{"compound": "LaNiGe2", "space_group": "Cmcm", "method": "SevenNet-l3i5 (machine-learned potential)", "V/N [Å³ per atom]": 20}
{"compound": "AlB2-type WB2", "method": "TASK", "DOS near EF (about ±0.4 eV) [states/eV per atom]": 0.409}
{"compound": "La2Y2PTeSe2", "space_group": "P2/m", "system": "2 + 2 superlattice", "method": "DFT (r2SCAN)", "E_f [eV atom⁻¹]": -2.0}
{"compound": "Zr4MnFeZn2", "space_group": "P4/mmm", "system": "1 + 1 superlattice", "method": "LAK", "remark": "doubtful: it includes the strain energy of another functional's geometry", "E_f [eV atom⁻¹]": 0.0}
{"compound": "ZnMg3SeSTe2", "space_group": "Pmm2", "system": "superlattice with 1/1 periodicity", "method": "hybrid DFT (HSE06)", "harmonic mean of the directional hole effective masses [m_0]": 0.571}
{"compound": "VNbAl2O8", "space_group": "Pmma", "system": "superlattice with 2/2 periodicity", "method": "hybrid DFT (HSE06)", "E_f [eV atom⁻¹]": -2.7}
{"compound": "Ba2PtAu", "space_group": "R3m", "method": "DFT (PBEsol)", "E_f [eV atom⁻¹]": -0.6}
{"compound": "Pd2Si", "space_group": "Fm-3m", "method": "PBEsol+DMFT", "largest local d moment surviving at long times in the paramagnet [μB]": 0.024, "instantaneous d-shell moment (maximum over sites) [μB]": 0.757, "m*/m_band": 1.025}
{"compound": "Pd2LaSbAs", "space_group": "P4/nmm", "method": "PET-OMat-S (machine-learned potential)", "bulk modulus [GPa]": 99}
{"compound": "AlZn2La4", "space_group": "R-3m", "method": "DFT (PBEsol)", "V/N [Å³ per atom]": 27}
{"compound": "RbTlK2Cd2O4", "space_group": "P4mm", "system": "1 + 1 superlattice", "method": "SCAN+rVV10", "remark": "doubtful: it includes the strain energy of another functional's geometry", "E_f [eV atom⁻¹]": -1.1}
{"compound": "HfVRuNi", "space_group": "P4mm", "method": "DFT (r2SCAN)", "cell length a [Å]": 3.012, "lattice constant c [Å]": 6.400, "theoretical density [g/cm3]": 11.13, "mean distance to the closest neighbouring atom [Å]": 2.587, "mean separation ⟨d⟩ between ruthenium and its 13 closest neighbors [Å]": 2.792}